Within DFT-PBEsol, the band of the Hf-O stretch of OH bonded to Hf (one mode per cell) at the reacting site after the step O-Hf(NEtMe)(OH)2* + H2O → O-Hf(OH)3* + HNEtMe (earlier: Hf(NEtMe)4 binds at O-H and loses NEtMe as HNEtMe, then H2O replaces the grafted group's NEtMe with OH, releasing HNEtMe (twice)) on OH-terminated α-cristobalite SiO2(101) with 4.9 single Si-OH groups per nm² (1.6 nm² cell) (remark: not checked against measurements; the product may have lower forms) is found to have a surface-normal component of the infrared intensity per cell of 68 km/mol. Within HSE06 on r²SCAN geometries, an O atom (bonded to 4 In; 3.52 Å from the defect) at an O vacancy holding one H (charge -1; as H on metal; the missing O was bonded to 3 In; nearest metals In at 1.7 Å, In at 1.9 Å, In at 2.3 Å, Zn at 3.0 Å and In at 3.8 Å) in amorphous In-Zn oxide (In:Zn = 5:1) (remark: such values missed their lab check; a learned potential made the glass; it may ionize in a larger cell; metals trap two of the electrons, and in HSE06 such forms are almost never as stable as charge +1) is found to have a ¹⁷O quadrupole coupling constant (C_Q) of -2.11 MHz. Within DD-r²SCAN, the Ca_Al–F_O pair in corundum (Al2O3) (in its lowest form at each charge) (remark: not checked against measurements) is found to have a defect relaxation volume for q = 0 of 12.4 Å3, a strain derivative of the formation energy in charge state 0 under tensile biaxial strain in the (001) plane of -408 meV/%, a minimum ∂E_form/∂ε over orientations, uniaxial tension along [100] with lateral relaxation, charge state 0 of -162 meV/% and a maximum ∂E_form/∂ε over orientations, uniaxial tension along [100] with lateral relaxation, charge state 0 of -118 meV/%. Within DFT-PBEsol, a single Y adatom on bare InP(110) (remark: the same calculation in r2SCAN+rVV10 missed its lab check on metal adatoms; the adatom is metastable, as it's lower once it enters or rearranges the surface; it lies within the top layers, so is no ordinary adatom) is found to have an Ead, free-atom reference (negative for exothermic adsorption) of -4.942 eV. an unsupported 6-cation-layer (100) slab cleaved from ferroelectric o-HfO2 (Pca21) (polar axis c, 1×2 cell, bare, doped with 1 Ba for Hf and 1 O vacancy per 51 Å² cell, dopants in the second cation layer) was studied in r²SCAN+rVV10 (remark: not checked against measurements; includes a lasting rearrangement of the host), where its doping energy per Ba atom, rock-salt BaO source and m-HfO2 sink equals 1.037 eV per Ba and its E_vac offset change vs. undoped film (dopant-side face − far face) equals -0.10 eV. Within r²SCAN with HSE06 band edges, Sr on B's site in zinc-blende BP (space group F-43m) (remark: not converged with the cell's size; this method missed its lab check) is found to have an ε(+1/0) − Ev of 0.51 eV, an Ec − ε(+1/0) of 1.45 eV, an ε(0/-1) − Ev of 1.18 eV and an Ec − ε(0/-1) of 0.79 eV. Within harmonic transition-state theory on RPBE//rev-vdW-DF2, CH3CH2OH(ads) → CH3CHOH(ads) + H(ads) on acetylacetonate-covered Mo(110) (2.3 ligands/nm²) (1.75 nm² cell, acac: acetylacetonate) (remark: the layer has a lower arrangement that the search missed) is found to have a log10 of the reverse rate coefficient in s⁻¹ per surface site at 300 °C, for unit coverages of the reacting species of 5.6. A C atom (in C4H10Al; bonded to 2 H, C and Al; one of 2 alike) of the adsorbed product of the step O-H* + AlEt3 → O-AlEt2* + C2H6 on amorphous Ta2O5 surface at a coverage of 4.7 OH per nm² (coverage 0.79 per nm²) was studied in r²SCAN+rVV10 (remark: one small patch, and a learned potential made the glass; the surface is metastable, as it has a lower form; the product may have lower forms), where its bond length d(C-H) equals 1.10 Å, its interatomic distance between bonded C atoms equals 1.54 Å, its bond length d(C-Al) equals 1.98 Å and its vertical distance above the highest heavy atom of the adsorbate-free surface equals 0.2 Å. Within DFT (r2SCAN), the Sc_Mg–H_i pair in MgO (space group No. 225) (charge 0, C3v symmetry, local vibrational mode: the highest of 2) is found to have a Δω_harm (H→D at the defect) of -557.1 cm⁻¹ and a H/D wavenumber ratio in the harmonic approximation on deuteration of the defect of 1.398. Within LAK on r²SCAN geometries, an H atom (of a hydroxyl; nearest O at 0.970 and 2.18 Å; its O has Ga at 1.96 Å (which has 4 O), Ga at 2.23 Å (5 O), In at 2.38 Å (6 O)) at an O vacancy holding two H (charge +2; as one H on metal and a hydroxyl; the missing O was bonded to 3 Ga; nearest metals Ga at 1.8 Å, Ga at 2.3 Å, Ga at 2.7 Å, Ga at 3.0 Å and Ga at 3.0 Å) in amorphous In-Ga-O with In:Ga = 1:2 (remark: such values missed their lab check, which had only other elements; a learned potential made the glass) is found to have an electric quadrupole coupling constant C_Q of the ²H nucleus of 0.283 MHz and a quadrupolar asymmetry of 0.05. Within DFT (r2SCAN), In diffusion along the coincidence interface of Ru(0001) with Ti-terminated TiN(111) (matched at 16:13 surface cells, rotated by 13.9°, TiN strained by 0.3% and 0.3%) (remark: this method missed its lab check; an idealized interface) is found to have a segregation energy from the energetically most favorable site in bulk ruthenium (negative if exothermic) of -0.73 eV. Interstitial C in TiB2 (space group P6/mmm) (another low site, C next to 4 B and 2 Ti, 1.54 Å from the nearest ideal Ti site) was studied in r²SCAN+rVV10 on rescaled r²SCAN geometries (remark: not checked against measurements), where its E − E_min, E_min being r2SCAN's most stable C site (2 B neighbours, host B off its ideal sites), without zero-point correction equals 0.05 eV. Within ωB97X-D3(BJ), the reactant complex of the gas-phase ligand exchange RhCl(CO)2 + Ga(CH3)3 → Rh(CH3)(CO)2 + Ga(CH3)2Cl (singlet) is found to have a d(Rh–Cl) for the bond broken by the reaction of 2.31 Å, a Rh-Cl MBO (bond broken on reaction) of 0.82, a d(Ga–C) for the bond broken by the reaction of 2.28 Å, a Ga-C MBO (bond broken on reaction) of 0.39, a distance between the Rh and C atoms that become bonded in the reaction of 2.16 Å and a Rh-C MBO (bond formed on reaction) of 0.68. Tc_Al in w-AlN (net spin 1 μB at charge +1 and 0 μB at charge 0) was studied in HISS (remark: this method missed its lab check), where its ε(+1/0) − Ev equals 3.20 eV and its Ec − ε(+1/0) equals 3.41 eV. A surface O atom (bonded to H and 2 Hf; donating an H bond to Br; 0.2 Å below the adsorbate-free surface's top heavy atom) beside reacted HBr (split into Br (on Hf) and H (on O)) on monoclinic HfO2(001) hydroxylated to 7.6 bridged OH groups/nm² (coverage 0.95 per nm²) was studied in r²SCAN ΔSCF on r²SCAN+rVV10 geometries (remark: its lab check passed, but had no case like this; other products may be lower), where its O 1s binding energy (referenced to the vacuum level of the adsorbate-free surface, calibrated to one measured line) equals 536.79 eV, its O 1s chemical shift referenced to the substrate's own O 1s line equals 1.49 eV, its initial-state contribution to the O 1s core-level shift relative to the substrate peak equals 0.56 eV and its ΔBE_final(O 1s) vs. substrate peak equals 0.93 eV. Within rev-vdW-DF2//r²SCAN+rVV10, the reaction Sn(NMe2)2* + F* + HNMe2(g) → Sn(NMe2)3* + HF(g) at a top Sn atom (originally bonded to 6 F) on (001) surface of SnF4 (1.65 nm² cell) (remark: not checked against measurements; a state may be metastable) is found to have an energy of reaction for ligand uptake of 0.43 eV. Within DFT (r2SCAN), O_i in cubic Y2O3 (space group No. 206) (charge +1, C1 symmetry) is found to have an O-O bond distance at the defect site of 1.354 Å and a total spin magnetic moment of 1 μB. Within ωB97M-V/C-PCM//B3LYP-D4, aqueous silicon–hydrogen bond oxidation in the Si(SiH3)F2–H cluster model of Si with ClO⁻ as the oxidant (3 further explicit waters, etchant at 1 mol/L, multistep oxidation) (remark: this method missed its lab check) is found to have a Gibbs free energy of the reactant complex relative to the separated reactants at 25 °C of 21.2 kJ/mol, a G(adduct intermediate) − G(separated reactants) at 25 °C of -19.3 kJ/mol, a ΔG(TS2) relative to separated reactants at 25 °C, H–O forms, Si–H breaks and O–Cl breaks of 36.8 kJ/mol and a Gibbs energy ΔG of the post-reactive complex relative to the reactants at infinite separation (25 °C) of -429.3 kJ/mol. Within B3LYP-D4/C-PCM, the first transition state in the aqueous cleavage of the Si-O bond of Si(CH2CH2CF3)(CH3)2-OSiH3 (a cluster model of a silylated oxide or low-k film) by HF2⁻ (3 further explicit waters, etchant at 1 mol/L, associative path; at this point: Si-F forms and 2 H transfers) is found to have a Si–O(leaving group) distance of 1.785 Å, a magnitude of the imaginary vibrational frequency of 93 cm⁻¹, a Si···F distance for the bond being formed of 2.170 Å and a ∠(incoming group···central atom–leaving group) of 178 °. diffusion of the pair of substitutional Cl and a vacancy on Si sites along the (110) twin boundary in MnP-type NiSi was studied in DFT (r2SCAN) (remark: not checked against measurements; a path might leave an antisite behind), where its ΔEm ([001]) equals 2.10 eV, its ΔEm ([1-10]) equals 2.10 eV, its migration barrier along the easiest direction, referenced to bulk equals 0.65 eV and its migration barrier in the easiest direction minus the bulk's, plus the segregation energy equals -0.64 eV. Within r²SCAN-D4//ωB97X-D3(BJ), the gas-phase oxidative addition NbHCp2 + SiH2Cl2 → NbH2(SiHCl2)Cp2 (remark: the same calculation in ωB97M-V missed its lab check on transition metals' reaction enthalpies) is found to have a molar reaction enthalpy ΔrH at T = 298 K of -162.4 kJ/mol. An O atom (bonded to 3 In and 1 Zn at 2.08 to 2.24 Å) in amorphous In-Zn-O with In:Zn = 2:1 (defect-free, quenched sample 5) was studied in LAK on r²SCAN geometries (remark: such values missed their lab check; a learned potential made the glass; the sign means little, as η is near 1), where its ¹⁷O quadrupole coupling constant (C_Q) equals -1.95 MHz. Nb_In in ZnInGaO4 (space group No. 160) (ordered model, charge +2, no free-carrier scattering, 1e20 defects/cm³) was studied in HSE06 (partly with r²SCAN force constants) + T-matrix and Boltzmann transport (remark: the same calculation in r2SCAN missed its lab check on dopants that give free carriers; the defect's scattering is probably a little low; the change in the bonds probably reaches beyond the atoms calculated; the real, disordered material conducts heat much less well), where its mean defect-induced phonon scattering rate at 1 THz equals 0.39 ns⁻¹ and its mean defect-induced phonon scattering rate at 1.5 THz equals 2.9 ns⁻¹. molybdenum interstitial in amorphous CaMgSi2O6 (charge +1, Fermi level at mid-gap, mean over cells' lowest sites) was studied in r²SCAN+rVV10 on r²SCAN geometries (remark: not checked against measurements; a learned potential made the glass), where its solution energy relative to bulk Mo equals 2.21 eV and its solution energy relative to a free Mo atom equals -3.77 eV. The reaction NH3(g) + H* → NH2* + H2(g) (exchange with a surface group; the two bonds swap partners) at a surface Si atom on H-terminated 2×1 surface of 3C-SiC(001) (1.52 nm² cell) was studied in rev-vdW-DF2//r²SCAN+rVV10 (remark: not checked against measurements), where its surface reaction barrier from the adsorbed reactant, E_act equals 1.53 eV, its TS energy vs. separated reactants equals 1.33 eV, its Eb,rev referenced to the adsorbed products equals 1.70 eV and its maximum uphill energy along the full pathway through desorption, from any state to any later one equals 1.53 eV. The reaction Si(SiH3)4(g) → Si(SiH3)3* + SiH3* (dissociative adsorption) at two bonded surface atoms (bare Ge and bare Ge) on otherwise H-saturated Ge(110) (1.36 nm² cell) was studied in transition-state theory on HSE06-D3(BJ)//r²SCAN+rVV10 (remark: r2SCAN+rVV10 missed its lab check on barriers), where its common logarithm of the rate constant in s⁻¹ for the adsorbed reactant to cross the barrier at 300 °C equals 4.3, its common logarithm of the rate constant in s⁻¹ for the adsorbed reactant to cross the barrier at 400 °C equals 5.5 and its common logarithm of the rate constant in s⁻¹ for the adsorbed reactant to cross the barrier at 500 °C equals 6.4. gaseous W(CO)2(N2) (name: dicarbonyl(dinitrogen)tungsten) was studied in binary-encounter-Bethe (BEB) theory on G0W0 levels//ωB97X-D3(BJ) (remark: not checked against measurements), where its total electron-impact ionization cross section Q_ion(50 eV) equals 16.0 Å², its total electron-impact ionization cross section Q_ion(70 eV) equals 16.9 Å², its total electron-impact ionization cross section Q_ion(100 eV) equals 16.7 Å², its total electron-impact ionization cross section Q_ion(200 eV) equals 13.5 Å², its total electron-impact ionization cross section Q_ion(500 eV) equals 8.15 Å² and its total electron-impact ionization cross section Q_ion(1000 eV) equals 4.99 Å². A Ga atom (bonded to 5 O at 1.81 to 2.09 Å) in amorphous In-Ga oxide (In:Ga = 1:1) (defect-free, quenched sample 8) was studied in r²SCAN with semicore states (remark: such values missed their lab check; a learned potential made the glass), where its nuclear quadrupole coupling constant C_Q of ⁷¹Ga equals -17.0 MHz. Within DFT (r2SCAN), C on O's site in monoclinic ZrO2 (space group P21/c) (on the O site with 3 Zr neighbours at a mean 2.09 Å, net spin 1 μB at charge +5 and 0 μB at charge +4, in a metastable form at charge +5) (remark: it has rearranged away from the named sites; one charge is never the lowest (negative U); such energies were too low in their lab check) is found to have a vertical photoluminescence energy for electron capture at charge +5 of 1.86 eV. the homogeneous gas-phase protolytic reaction between Nb(CH3O)5 and HCOOH producing Nb(CH3O)4(HCOO) and CH3OH was studied in r²SCAN-D4//ωB97X-D3(BJ) (remark: the same calculation in ωB97M-V missed its lab check on transition metals' reaction enthalpies), where its molar reaction enthalpy ΔrH at T = 298 K equals -47.9 kJ/mol. Within DFT (r2SCAN), an O atom (bonded to 3 In and 1 Ga; 2.53 Å from the defect) at an O vacancy (charge +2; the missing O was bonded to 2 In, 1 Ga and 1 Zn; nearest metals Zn at 2.2 Å, Ga at 2.3 Å, In at 2.5 Å, In at 2.5 Å and Ga at 3.2 Å) in amorphous In-Ga-Zn oxide (In:Ga:Zn = 4:1:1) (remark: not checked against measurements; a learned potential made the glass; includes a lasting rearrangement of the glass; without the cell's charged background, about 0.2 eV higher per unit of positive charge; with the core hole its sign may differ) is found to have an initial-state O 1s core-level binding energy shift relative to the O average in the defect-free film of 0.35 eV and an initial-state oxygen 1s core-electron binding energy minus that of the same atom without the defect of 0.09 eV. tetragonal (P42/nmc) HfO2 with Ca on 3.12% of the cation sites, compensating vacancies on 1.56% of the O sites and uncompensated vacancies on 1.56% of the O sites (stress-free, one quasi-random Hf31CaO62 cell) was studied in r²SCAN+rVV10 (remark: this method missed its lab check; the tetragonal cell is distorted, and is tetragonal only on average), where its mean static relative permittivity at constant strain equals 32.3, its smallest eigenvalue of the static εr tensor at zero strain change equals 21.4, its second-largest principal static permittivity at constant strain equals 35.9 and its highest principal static k value at fixed strain equals 39.7.